First-principles data

At the ωB97X-D3(BJ) level, the reactant complex of the gas-phase oxidative addition RhCp + PH3 → RhH(PH2)Cp (triplet state) shows a P-H distance (bond that the reaction breaks) of 1.41 Å, a P-H Mayer bond order (bond that the reaction breaks) of 0.94, a Rh-P distance (bond that the reaction forms) of 2.25 Å, a Rh-P Mayer bond order (bond that the reaction forms) of 0.87, a Rh-H distance (bond that the reaction forms) of 3.14 Å and a Rh-H Mayer bond order (bond that the reaction forms) of 0.00.